S vacancy with added 2 F near the interface of amorphous SiO2 on monolayer MoS2, 1.5 Å inside the MoS2 monolayer, measured from interface 1 | HSE06+D3(BJ) (remark: one site in one model; includes a wider rearrangement of the stack; a broken-symmetry spin state; the defect moves or rebonds away from this site; not checked against measurements) | EB (positive = exothermic binding) from 2 atomic F, same charge -1 on both sides of the reaction: 7.53 eV | binding energy (positive if bound) relative to 2 free F atoms (Fermi level at the CBM of monolayer MoS2): 7.53 eV
O vacancy plus 2 extra F atoms near the interface between (001)-oriented bixbyite In2O3 and an amorphous Al2O3 overlayer, 0.1 Å from interface 1 on the amorphous Al2O3 side | HSE06 (remark: one site in one model; includes a wider rearrangement of the stack; not checked against measurements) | EB (positive = exothermic binding) from 2 atomic F, same charge 0 on both sides of the reaction: 9.34 eV